Relaxed structures from a DFT study of interstitial H near the interface of Si3N4 on the polar faces of Al0.25Ga0.75N

They can include metastable forms and reference structures, such as a clean host or a free molecule. Learned potentials proposed many of the starting structures, and made any amorphous part.

A periodic cell (Al20Ga55H22N146Si50, charge -1), relaxed in HSE06:
293
Lattice="11.4786 0 0 -0.4415 11.4701 0 -0.3003 -0.2072 23.7841" pbc="T T T"
H 7.308 10.246 0.017
N 10.186 1.18 0.473
N 9.136 4.35 0.707
N 4.284 11.039 0.74
N 6.964 1.942 0.806
N 3.823 2.692 0.831
N 0.736 3.489 0.85
N 6.072 5.002 0.777
N -0.06 6.48 0.809
N 5.222 8.01 0.93
N 10.536 9.64 0.919
N 1.615 0.372 0.978
N 3.066 5.775 1.02
N 8.289 7.344 0.965
N 2.071 8.842 0.98
N 7.455 10.386 1.005
Ga 8.714 2.452 1.25
Al 9.242 10.932 1.327
Ga 6.506 0.226 1.404
Ga 3.346 0.851 1.42
Al 0.398 1.643 1.355
Ga 5.67 3.162 1.405
Ga 10.12 7.829 1.447
Ga 2.557 4.062 1.483
Ga 10.906 4.763 1.505
Ga 7.816 5.542 1.468
Al 4.734 6.246 1.472
Ga 1.772 7.055 1.452
Ga 3.805 9.274 1.463
Al 0.853 10.116 1.456
Ga 6.955 8.601 1.556
N 0.337 1.732 3.281
N 8.767 2.483 3.264
N 9.199 10.917 3.252
N 6.507 0.176 3.362
N 3.482 0.927 3.378
N 5.646 3.295 3.365
N 2.557 4.013 3.432
N 10.931 4.78 3.401
N 7.808 5.516 3.392
N 4.812 6.3 3.396
N 10.074 7.815 3.386
N 3.9 9.3 3.437
N 0.823 10.074 3.394
N 1.709 7.055 3.466
N 6.932 8.586 3.468
Ga 1.671 0.425 3.915
Ga 10.08 1.215 3.945
Ga 6.977 1.977 3.921
Al 3.026 5.792 3.939
Ga 3.89 2.718 3.99
Ga 0.79 3.477 4
Ga 9.167 4.244 3.988
Al 6.069 5.029 3.984
Ga -0.056 6.564 4.03
Ga 8.301 7.315 4.007
Al 5.194 8.06 4.017
Al 2.124 8.831 3.965
Ga 10.524 9.635 3.959
Ga 7.431 10.411 3.967
Ga 4.327 11.106 4.025
N 1.685 0.449 5.899
N 10.085 1.209 5.902
N 6.975 1.934 5.901
N 3.888 2.725 5.936
N 9.23 4.273 5.934
N 6.095 5.017 5.87
N 2.996 5.809 5.87
N 8.313 7.336 5.941
N 5.182 8.104 5.903
N 2.154 8.834 5.898
N 10.515 9.636 5.911
N 7.407 10.437 5.925
N 0.766 3.517 5.951
N -0.052 6.531 5.981
N 4.358 11.112 5.986
Al 6.532 0.192 6.526
Ga 8.745 2.471 6.517
Ga 5.658 3.234 6.529
Ga 2.564 4.025 6.527
Al 10.969 4.775 6.534
Ga 7.855 5.535 6.508
Ga 4.764 6.298 6.514
Al 1.714 7.075 6.473
Ga 10.097 7.855 6.536
Ga 6.958 8.628 6.504
Al 3.88 9.345 6.507
Ga 0.826 10.127 6.53
Ga 9.194 10.9 6.544
Ga 3.444 0.941 6.558
Ga 0.375 1.712 6.562
N 6.53 0.205 8.434
N 10.984 4.771 8.43
N 7.817 5.539 8.442
N 1.723 7.081 8.371
N 6.939 8.618 8.45
N 3.919 9.317 8.404
N 3.418 0.987 8.523
N 0.409 1.684 8.533
N 8.748 2.486 8.459
N 5.627 3.27 8.491
N 2.608 3.99 8.488
N 4.824 6.301 8.476
N 10.096 7.898 8.479
N 0.841 10.18 8.512
N 9.2 10.906 8.496
Ga 9.189 4.296 9.021
Al 6.098 5.019 9.048
Ga -0.042 6.591 9.005
Ga 8.304 7.348 9.003
Al 5.217 8.078 9.013
Ga 4.304 11.12 9.05
Ga 10.081 1.224 9.103
Ga 6.973 1.986 9.086
Al 3.895 2.741 9.094
Ga 0.839 3.499 9.122
Ga 3.017 5.803 9.073
Ga 2.149 8.845 9.083
Ga 7.419 10.399 9.076
Al 1.713 0.44 9.155
Ga 10.555 9.685 9.169
N 9.191 4.311 10.944
N 6.124 4.994 10.942
N -0.018 6.638 10.93
N 8.336 7.375 10.91
N 5.213 8.08 10.9
N 10.067 1.295 11.044
N 3.905 2.755 10.991
N 2.965 5.838 11.02
N 7.429 10.41 11.04
N 4.266 11.043 10.993
N 1.686 0.45 11.076
N 7.038 1.977 11.057
N 0.821 3.491 11.12
N 2.18 8.803 11.05
N 10.556 9.755 11.186
Ga 10.968 4.861 11.498
Ga 4.779 6.272 11.54
Ga 6.982 8.593 11.543
Ga 6.463 0.165 11.577
Al 0.353 1.704 11.631
Al 8.786 2.578 11.564
Ga 5.668 3.224 11.616
Ga 7.858 5.617 11.569
Al 1.671 7.072 11.643
Ga 10.094 7.9 11.563
Al 3.927 9.261 11.571
Ga 3.474 0.959 11.692
Ga 9.134 11.026 11.735
Ga 2.609 4.053 11.754
Ga 0.942 10.114 11.829
H 0.23 1.504 13.21
H 3.71 1.123 13.274
N 6.103 0.041 13.412
N 8.951 2.96 13.367
N 10.799 5.21 13.417
N 5.013 6.119 13.438
N 6.986 8.288 13.431
N 8.08 5.778 13.483
N 1.394 7.181 13.511
N 9.986 7.83 13.452
N 4.069 8.705 13.518
N 2.971 4.279 13.62
N 5.585 3.152 13.717
N 9.036 0.025 13.78
H -0.013 4.553 13.849
N 1.577 9.862 13.761
H 6.557 3.405 13.922
Si 9.161 4.579 13.909
H 4.277 9.639 13.904
Si 8.401 7.422 13.983
Si 5.499 7.628 14.019
Si -0.219 6.857 14.055
Si 4.563 4.664 14.194
H 0.447 2.67 14.274
Si 2.389 8.377 14.264
H 9.331 11.004 14.339
Si 5.625 1.375 14.441
Si 8.856 1.742 14.547
Si 6.976 11.215 14.456
N 0.559 3.413 14.973
Si 0.901 10.66 15.04
N 7.279 1.407 15.129
Si 2.189 3.91 15.078
N 1.536 0.858 15.336
N 10.684 10.686 15.495
N 9.214 4.33 15.577
N 10.11 1.855 15.748
N 3.389 2.772 15.682
N 5.719 7.672 15.73
N 8.484 7.869 15.69
N 4.682 0.518 15.759
N -0.402 6.784 15.787
N 6.638 10.208 15.759
N 4.719 4.864 15.925
N 2.839 8.107 15.948
Si 10.625 3.472 16.004
Si -0.081 0.837 16.115
Si 3.027 1.221 16.131
H 9.05 5.122 16.181
N 1.973 5.275 16.167
Si 7.063 8.615 16.269
Si 9.835 7.595 16.713
Si 4.397 7.962 16.706
N 1.313 10.094 16.654
Si 5.332 10.92 16.739
Si 4.542 3.378 16.825
H 6.436 2.112 16.904
Si 0.501 5.744 16.886
Si 3.442 5.425 17.014
Si -0.33 10.225 17.111
Si 2.584 9.289 17.312
N 4.31 9.628 17.284
N -0.379 4.231 17.433
N 5.706 2.402 17.558
H 6.888 6.071 17.704
N -0.119 0.334 17.83
N 2.563 1.433 17.767
N 10.351 8.927 17.758
N 9.469 6.467 17.937
N 4.024 6.748 17.921
N 6.889 0.167 18.005
N 3.5 4.053 18.032
N 7.124 8.805 17.981
H 2.014 0.697 18.182
N 0.668 6.763 18.241
H 8.802 2.209 18.575
Si 8.009 6.025 18.662
Si 7.408 10.399 18.708
Si 2.678 2.797 18.802
Si 10.142 3.944 18.913
Si 5.927 1.319 18.982
N 9.732 2.255 18.979
N 2.219 8.974 18.992
N 8.422 4.463 19.225
Si 10.689 6.589 19.179
Si 10.412 0.706 19.271
N 9.023 10.688 19.329
Si 1.772 7.341 19.405
Si 10.16 9.307 19.468
Si 6.558 8.161 19.551
Si 4.324 6.303 19.654
N 5.005 -0.022 19.764
N 3.855 2.326 19.938
N 1.337 3.127 19.869
N 11.015 5.076 19.906
N 5.462 4.931 20.009
N 2.61 5.943 20.083
N 7.57 6.912 20.087
N 4.948 7.948 20.071
N 6.67 9.797 20.14
N 6.432 2.511 20.2
N 10.008 7.781 20.201
N 2.155 0.373 20.328
Si 7.143 4.077 20.293
N 0.042 9.915 20.347
Si 1.768 10.094 20.317
Si 1.16 4.787 20.537
H 0.87 7.56 20.53
Si 3.792 0.761 20.623
Si 4.926 3.391 20.599
Si 4.815 9.779 20.605
Si 1.151 1.655 20.91
H -0.303 10.709 20.899
N 11.024 0.954 20.997
Si 8.746 7.399 21.335
N 3.166 9.912 21.418
H -0.042 8.404 21.714
Si 7.276 10.119 21.753
N 8.389 0.304 21.992
N 7.335 4.302 22.041
N 8.21 8.773 22.147
N 0.713 4.976 22.25
N 5.535 10.175 22.214
N 4.059 0.944 22.309
H 7.583 0.858 22.296
N 4.513 3.648 22.253
N 9.473 6.017 22.292
Si 9.832 1.262 22.382
N 1.675 2.373 22.395
N 10.118 3.051 22.385
H 5.475 6.13 22.405
N 0.115 7.888 22.562
Si 8.93 4.381 22.722
Si 5.763 4.739 22.809
Si -0.348 6.299 22.827
Si 4.036 10.816 22.774
Si 3.424 2.418 22.895
Si 0.369 3.425 22.91
H 0.899 8.245 23.119
H 7.978 7.273 23.738
H 4.946 7.84 23.695
H 10.288 9.318 23.687

A periodic cell (Al40Ga110H43N292Si100, charge +1), relaxed in HSE06:
585
Lattice="11.0371 11.4701 0 -11.9201 11.4701 0 -0.3003 -0.2072 23.7841" pbc="T T T"
H -4.184 10.315 0.02
H 7.298 10.313 0.019
N 0.038 6.632 0.537
N -1.721 12.672 0.47
N 9.757 12.675 0.471
N -0.401 18.103 0.531
N -2.303 4.412 0.678
N -2.746 15.881 0.676
N 0.751 3.524 0.835
N 2.123 8.902 0.849
N -0.915 9.683 0.829
N -7.172 11.077 0.768
N 4.304 11.078 0.767
N -4.928 13.452 0.797
N 6.55 13.451 0.795
N -8.087 14.187 0.831
N 3.392 14.187 0.829
N 0.311 14.994 0.835
N -5.83 16.498 0.763
N 5.648 16.498 0.765
N 1.683 20.372 0.845
N -1.356 21.154 0.826
N -3.172 7.373 0.92
N -6.234 8.043 0.915
N 5.244 8.043 0.914
N -3.614 18.845 0.918
N 3.099 5.808 0.951
N -4.007 10.421 1.006
N 7.471 10.421 1.005
N -10.283 11.888 0.952
N 1.195 11.887 0.952
N 2.659 17.278 0.958
Ga -3.178 13.971 1.245
Ga 8.3 13.967 1.248
Ga -1.341 7.864 1.343
Al -2.227 10.972 1.322
Al 9.252 10.969 1.32
Ga -1.779 19.33 1.334
Al 0.407 1.678 1.358
Ga -0.527 4.869 1.402
Ga -3.646 5.575 1.445
Ga 1.792 7.053 1.382
Al 0.839 10.193 1.427
Ga -5.381 11.746 1.423
Ga 6.098 11.745 1.423
Ga -8.557 12.365 1.436
Ga 2.92 12.366 1.436
Al -0.035 13.15 1.356
Ga -6.23 14.662 1.399
Ga 5.247 14.661 1.399
Ga -0.968 16.344 1.394
Ga -4.085 17.046 1.443
Ga 1.347 18.522 1.374
Al 0.398 21.662 1.423
Ga 2.583 4.097 1.459
Al 4.762 6.27 1.453
Ga -4.492 8.633 1.548
Ga 6.988 8.632 1.546
Ga -7.578 9.33 1.496
Ga 3.902 9.331 1.498
Ga 2.139 15.568 1.458
Al 4.32 17.741 1.456
N -2.251 10.939 3.236
N 9.228 10.939 3.235
N 0.358 1.758 3.272
N -2.687 2.517 3.252
N -0.515 4.848 3.31
N -1.376 7.842 3.297
N 0.861 10.078 3.332
N -0.083 13.227 3.271
N -3.128 13.987 3.251
N -0.956 16.318 3.306
N -1.818 19.312 3.292
N 0.42 21.548 3.329
N 2.575 4.056 3.403
N -3.653 5.548 3.366
N -6.652 6.33 3.374
N 4.824 6.329 3.373
N 1.733 7.113 3.372
N -7.581 9.323 3.42
N 3.897 9.323 3.421
N -5.393 11.676 3.37
N 6.085 11.676 3.369
N -8.426 12.426 3.381
N 3.052 12.426 3.381
N -6.258 14.793 3.356
N 5.22 14.792 3.356
N 2.134 15.525 3.403
N -4.095 17.019 3.365
N 1.291 18.583 3.369
N -4.53 8.614 3.453
N 6.948 8.614 3.452
Al 3.042 5.83 3.924
Ga -0.932 9.65 3.935
Ga -10.233 11.917 3.917
Ga 1.245 11.919 3.918
Ga -1.822 12.714 3.942
Ga 9.657 12.713 3.942
Ga -4.922 13.484 3.928
Ga 6.556 13.483 3.929
Ga -2.717 15.758 3.95
Al 2.599 17.3 3.92
Ga -1.373 21.118 3.931
Ga 0.804 3.521 3.966
Ga -2.277 4.287 3.953
Ga -0.033 6.608 3.996
Ga -3.149 7.342 3.981
Al -6.263 8.079 4.015
Al 5.216 8.079 4.015
Al 2.139 8.855 3.999
Ga -4.025 10.436 3.971
Ga 7.454 10.435 3.97
Ga -7.134 11.144 4.034
Ga 4.345 11.145 4.035
Ga -8.016 14.226 3.988
Ga 3.461 14.226 3.988
Ga 0.361 14.992 3.964
Al -5.832 16.527 3.974
Al 5.646 16.526 3.975
Ga -0.475 18.079 3.992
Ga -3.589 18.813 3.978
Al 1.697 20.325 3.997
N 2.999 5.843 5.849
N 2.557 17.313 5.847
N -1.381 1.227 5.893
N 0.775 3.544 5.92
N -2.227 4.299 5.902
N -0.031 6.558 5.944
N -3.143 7.36 5.915
N -6.286 8.129 5.894
N 5.192 8.128 5.893
N -9.314 8.851 5.897
N 2.164 8.851 5.9
N -0.943 9.651 5.884
N -4.056 10.455 5.922
N 7.423 10.455 5.921
N -10.226 11.931 5.89
N 1.253 11.931 5.891
N -1.823 12.697 5.893
N -4.932 13.428 5.899
N 6.547 13.428 5.9
N -8.025 14.22 5.929
N 3.454 14.22 5.929
N 0.333 15.014 5.918
N -2.668 15.77 5.899
N -5.813 16.513 5.859
N 5.666 16.512 5.859
N -0.473 18.028 5.941
N -3.585 18.83 5.913
N -1.384 21.121 5.881
N -7.11 11.129 5.984
N 4.369 11.129 5.985
Ga -2.717 2.497 6.512
Ga 2.57 4.051 6.521
Al -0.496 4.801 6.524
Ga -3.606 5.557 6.498
Ga -6.706 6.319 6.514
Ga 4.774 6.32 6.515
Al 1.722 7.094 6.492
Ga -1.366 7.873 6.535
Ga -4.503 8.644 6.505
Ga 6.976 8.643 6.504
Al -7.584 9.364 6.522
Al 3.895 9.364 6.523
Ga -10.647 10.146 6.546
Ga 0.832 10.147 6.548
Ga -2.268 10.917 6.543
Ga 9.211 10.915 6.541
Al -5.373 11.683 6.53
Al 6.107 11.682 6.53
Ga -3.158 13.969 6.511
Ga -6.251 14.728 6.531
Ga 5.227 14.728 6.531
Ga 2.127 15.521 6.52
Al -0.937 16.271 6.522
Ga -4.046 17.027 6.497
Al 1.28 18.563 6.489
Ga -1.807 19.343 6.532
Ga 0.386 1.736 6.555
Ga -8.467 12.434 6.562
Ga 3.011 12.435 6.562
Ga -0.056 13.208 6.556
N -0.488 4.79 8.42
N -3.652 5.552 8.434
N 1.726 7.095 8.383
N -4.533 8.625 8.449
N 6.945 8.624 8.448
N -7.557 9.328 8.412
N 3.922 9.327 8.414
N -5.384 11.685 8.435
N 6.095 11.685 8.434
N -0.929 16.259 8.418
N -4.093 17.022 8.432
N 1.284 18.564 8.379
N 0.417 1.699 8.526
N -2.721 2.501 8.454
N 2.611 4.007 8.482
N -6.653 6.314 8.473
N 4.826 6.314 8.475
N -1.373 7.91 8.477
N -10.633 10.19 8.519
N 0.846 10.19 8.521
N -2.268 10.914 8.495
N 9.211 10.913 8.493
N -8.498 12.47 8.524
N 2.981 12.47 8.524
N -0.025 13.169 8.527
N -3.163 13.971 8.454
N -6.289 14.753 8.489
N 5.19 14.752 8.49
N 2.169 15.477 8.48
N -1.815 19.379 8.474
Ga -2.281 4.308 9.026
Al -5.374 5.031 9.047
Ga -0.039 6.602 9.024
Ga -3.166 7.359 9.014
Al -6.257 8.088 9.025
Al 5.223 8.088 9.027
Ga -2.721 15.779 9.027
Al -5.813 16.502 9.049
Ga -0.481 18.071 9.023
Ga -3.607 18.828 9.014
Ga -1.391 1.233 9.105
Ga 0.843 3.514 9.126
Ga 3.022 5.814 9.087
Ga -9.325 8.855 9.106
Ga 2.154 8.856 9.107
Ga -4.053 10.408 9.082
Ga 7.426 10.406 9.081
Ga -7.169 11.132 9.061
Ga 4.31 11.133 9.06
Ga -1.832 12.706 9.106
Ga -4.939 13.468 9.088
Ga 6.539 13.467 9.088
Al -8.022 14.226 9.098
Al 3.455 14.227 9.099
Ga 0.401 14.985 9.128
Ga 2.579 17.284 9.087
Ga -0.92 9.693 9.186
Al -10.203 11.922 9.164
Al 1.276 11.924 9.165
Ga -1.361 21.161 9.186
N -5.352 4.998 10.942
N -3.137 7.379 10.925
N -6.269 8.082 10.914
N 5.21 8.083 10.917
N -5.793 16.469 10.944
N -0.461 18.109 10.948
N -3.579 18.849 10.924
N -1.41 1.292 11.049
N -2.284 4.311 10.953
N 2.964 5.84 11.036
N -0.019 6.641 10.952
N -4.049 10.409 11.046
N 7.43 10.407 11.045
N -7.214 11.045 11.002
N 4.264 11.045 11.001
N -8.018 14.232 10.999
N 3.46 14.234 11
N -2.726 15.781 10.952
N 2.522 17.31 11.035
N 0.818 3.496 11.125
N -9.303 8.804 11.075
N 2.176 8.805 11.08
N -10.233 11.921 11.09
N 1.247 11.922 11.092
N -1.852 12.764 11.051
N -4.883 13.448 11.061
N 6.596 13.447 11.061
N 0.377 14.965 11.126
N -0.923 9.753 11.209
N -1.363 21.221 11.207
Ga -0.511 4.863 11.518
Ga -0.953 16.333 11.523
Al 0.353 1.707 11.641
Al -2.693 2.574 11.571
Ga -3.621 5.617 11.574
Ga -6.698 6.269 11.552
Ga 4.782 6.269 11.553
Ga -1.383 7.9 11.596
Ga -4.5 8.595 11.558
Ga 6.983 8.592 11.562
Al -7.555 9.262 11.596
Al 3.926 9.264 11.596
Ga -5.457 11.636 11.588
Ga 6.023 11.633 11.586
Al -0.089 13.179 11.645
Al -3.135 14.048 11.575
Ga -6.251 14.697 11.621
Ga 5.227 14.697 11.623
Ga -4.059 17.087 11.579
Ga -1.823 19.367 11.6
Al 1.67 7.07 11.673
Ga -2.349 11.027 11.746
Ga 9.131 11.022 11.743
Ga -8.444 12.434 11.7
Ga 3.037 12.436 11.699
Al 1.226 18.54 11.672
Ga 2.604 4.054 11.769
Ga 2.161 15.527 11.777
Ga -10.538 10.114 11.86
Ga 0.94 10.118 11.857
H 0.235 1.517 13.222
H -0.204 12.976 13.225
H -8.198 12.595 13.286
H 3.289 12.595 13.288
N -2.535 2.94 13.38
N -4.508 8.274 13.448
N -5.827 11.491 13.422
N 5.646 11.479 13.42
N -2.979 14.414 13.382
N -0.685 5.2 13.454
N -3.404 5.765 13.493
N -6.47 6.099 13.45
N 5.003 6.101 13.455
N -1.496 7.813 13.496
N 6.974 8.274 13.452
N -1.126 16.666 13.453
N -3.847 17.235 13.495
N 0.945 18.622 13.546
N -1.935 19.28 13.494
N 1.389 7.154 13.553
N -7.427 8.683 13.552
N 4.052 8.684 13.557
N 2.946 4.27 13.651
N -6.353 14.608 13.731
N 5.126 14.605 13.728
N 2.505 15.747 13.656
N -9.908 9.829 13.813
N 1.568 9.828 13.822
N -2.904 11.476 13.807
N 8.573 11.467 13.801
H -0.018 4.535 13.868
Si -2.331 4.56 13.92
H -7.221 9.616 13.941
H 4.263 9.619 13.941
H -5.383 14.861 13.945
H 6.096 14.856 13.944
Si -2.77 16.034 13.927
H -0.461 16.002 13.873
Si -3.095 7.407 13.993
Si -5.999 7.61 14.035
Si 5.485 7.609 14.039
Si -3.529 18.876 14.005
Si -0.221 6.841 14.099
Si -0.661 18.308 14.112
Si -7.374 16.117 14.207
Si 4.105 16.119 14.209
H 0.44 2.646 14.288
Si 2.382 8.348 14.312
H 0.007 14.12 14.301
Si 1.936 19.813 14.31
H -2.168 10.982 14.355
H 9.311 10.974 14.352
Si -6.318 12.821 14.446
Si 5.157 12.815 14.44
Si -4.528 11.198 14.485
Si 6.949 11.185 14.479
Si -3.084 13.198 14.566
Si 8.391 13.183 14.555
N 0.548 3.378 15.003
N 0.113 14.854 15.011
Si 2.175 3.883 15.107
Si -10.582 10.599 15.109
Si 0.897 10.602 15.115
N -4.664 12.861 15.148
N 6.812 12.853 15.138
Si 1.731 15.377 15.122
N -10.398 12.272 15.376
N 1.088 12.27 15.388
N -0.805 10.651 15.543
N -1.248 22.114 15.533
N -2.277 4.311 15.589
N -2.718 15.786 15.595
N -5.797 7.654 15.749
N -3.03 7.86 15.705
N -8.556 14.207 15.707
N 2.928 14.216 15.705
N -3.46 19.322 15.713
N -1.388 1.821 15.759
N 5.686 7.653 15.753
N -4.897 10.185 15.785
N 6.587 10.18 15.787
N -7.265 11.944 15.767
N 4.217 11.942 15.77
N -1.823 13.309 15.768
N -0.396 6.793 15.872
N -7.232 16.304 15.943
N 4.258 16.311 15.942
N -0.831 18.26 15.866
Si -0.877 3.433 16.004
N -8.676 8.048 16.005
N 2.803 8.054 16.015
Si -1.305 14.932 16.023
Si -0.099 0.8 16.13
Si -0.537 12.288 16.132
Si -8.9 12.645 16.141
Si 2.587 12.657 16.144
H -2.451 5.095 16.2
N 1.937 5.243 16.237
H -2.881 16.578 16.201
Si -4.461 8.597 16.283
Si 7.034 8.59 16.288
N 1.501 16.724 16.253
Si -1.707 7.588 16.734
Si -7.113 7.933 16.742
Si 4.375 7.927 16.745
Si -2.117 19.053 16.747
N -10.195 10.026 16.75
N 1.282 10.017 16.766
Si -6.217 10.872 16.771
Si 5.28 10.879 16.774
Si -7.396 14.814 16.839
Si 4.093 14.822 16.835
Si 0.456 5.677 16.932
H -5.516 13.532 16.922
H 5.973 13.531 16.919
Si 3.432 5.392 17.046
Si 0.046 17.224 17.004
Si 2.995 16.87 17.05
Si -0.368 10.219 17.159
Si -0.807 21.668 17.152
N -0.417 4.205 17.448
Si -8.972 9.163 17.445
Si 2.543 9.193 17.442
N -7.238 9.579 17.375
N 4.255 9.58 17.384
N -0.856 15.687 17.466
N -6.24 13.834 17.579
N 5.248 13.837 17.573
H -4.669 6.03 17.693
H -5.111 17.529 17.697
N -1.141 8.898 17.801
N -9.333 12.826 17.787
N 2.149 12.834 17.788
N -1.624 20.386 17.79
N -0.146 0.318 17.858
N -2.085 6.442 17.943
N 4.039 6.701 17.947
H 0.523 7.726 17.928
N -0.587 11.795 17.864
N -2.519 17.904 17.944
N 3.612 18.178 17.948
N -4.392 8.772 18.001
N 7.078 8.775 18.004
N -5.081 11.598 18.027
N 6.4 11.6 18.033
N 3.479 4.01 18.056
N 3.059 15.485 18.058
H -9.888 12.088 18.192
H 1.575 12.108 18.186
N 0.595 6.823 18.397
N 0.161 18.22 18.439
H -3.168 13.621 18.495
Si -3.558 5.994 18.657
Si -4.118 10.369 18.724
Si 7.365 10.368 18.729
H 8.263 13.645 18.687
Si -3.99 17.47 18.651
Si -9.25 14.197 18.795
Si 2.239 14.21 18.792
Si -1.398 3.897 18.904
Si -1.86 15.371 18.902
N -1.806 2.225 18.983
Si -6.019 12.755 19.006
Si 5.455 12.763 19.005
N -2.275 13.689 18.975
N -3.09 4.45 19.231
Si -0.958 6.538 19.242
N -9.368 8.848 19.183
N 2.086 8.838 19.192
N -3.567 15.906 19.198
Si -1.351 17.989 19.229
Si -1.108 0.684 19.276
N -2.503 10.681 19.34
Si -1.559 12.173 19.278
N 8.973 10.68 19.353
Si -1.378 9.324 19.503
Si -1.816 20.77 19.488
Si -4.981 8.137 19.566
Si 6.503 8.13 19.566
Si 4.294 6.277 19.656
Si 3.83 17.756 19.667
N 1.294 3.031 19.825
N -6.942 11.412 19.807
N 4.536 11.408 19.807
N 0.872 14.51 19.826
Si 1.161 18.739 19.785
N -0.47 5.031 19.864
Si 1.651 7.293 19.908
N -0.987 16.452 19.931
N -8.11 13.771 19.98
N 3.395 13.767 19.961
N -6.501 16.377 20.019
N 4.993 16.385 20.024
N 2.555 5.857 20.125
N -3.977 6.875 20.097
N -6.584 7.933 20.117
N 4.89 7.927 20.11
N 2.124 17.337 20.125
N -4.426 18.336 20.101
N -1.581 7.796 20.184
N -4.837 9.762 20.166
N 6.636 9.758 20.168
N -5.525 13.958 20.222
N 5.97 13.964 20.218
N -2.027 19.248 20.171
Si -4.366 4.064 20.307
Si -4.811 15.525 20.294
Si -9.761 10.065 20.421
Si 1.715 10.087 20.434
N -9.782 11.792 20.358
N 1.698 11.804 20.355
N -0.468 21.363 20.433
Si 1.151 4.649 20.483
N -0.029 9.902 20.453
Si 0.687 16.137 20.469
Si -6.699 9.749 20.65
Si 4.788 9.752 20.649
Si 3.334 12.213 20.65
Si -7.025 14.839 20.612
Si 4.461 14.847 20.608
Si -8.15 12.206 20.654
Si 1.127 1.595 20.913
Si 0.687 13.084 20.904
N -0.489 0.931 21.005
H -0.384 10.726 20.958
N -0.931 12.413 20.994
H -0.827 22.169 20.957
Si -2.797 7.381 21.33
Si -3.23 18.846 21.321
H -0.294 19.693 21.345
N 0.702 7.381 21.433
H 0.165 8.248 21.38
N 0.253 18.834 21.396
N -8.338 9.896 21.514
N 3.135 9.889 21.513
Si -4.222 10.101 21.768
Si 7.261 10.094 21.767
N -4.131 4.331 22.04
N 7.93 11.748 22.02
N -3.546 11.751 22.014
N -4.574 15.795 22.031
N 0.763 4.831 22.178
N -1.928 6.026 22.194
N 8.195 8.745 22.173
N -3.283 8.75 22.175
N -5.949 10.155 22.249
N 5.527 10.152 22.25
N 0.332 16.302 22.181
N -2.377 17.501 22.211
H -4.352 12.303 22.326
N -7.853 12.414 22.33
N 3.625 12.414 22.326
N -7.413 15.119 22.265
N 4.067 15.115 22.261
Si -1.668 1.251 22.382
N 1.669 2.305 22.392
N -1.37 3.037 22.373
H -6.016 6.141 22.392
H 5.463 6.138 22.389
H 7.128 12.293 22.353
Si -2.11 12.73 22.383
N 1.227 13.771 22.393
N -1.812 14.507 22.381
Si -0.174 6.236 22.517
Si -0.61 17.711 22.494
Si -2.522 4.401 22.695
Si -2.963 15.878 22.689
Si -7.428 10.832 22.805
Si 4.051 10.833 22.805
Si -6.157 16.221 22.796
Si 5.317 16.223 22.798
Si 0.366 3.347 22.899
Si -8.496 13.885 22.897
Si 2.98 13.886 22.895
Si -0.073 14.824 22.897
H 1.893 8.685 23.614
H -1.263 9.46 23.592
H 1.451 20.152 23.609
H -1.703 20.929 23.588
H -3.53 7.331 23.696
H -6.505 7.886 23.68
H 4.975 7.888 23.68
H -3.969 18.8 23.694
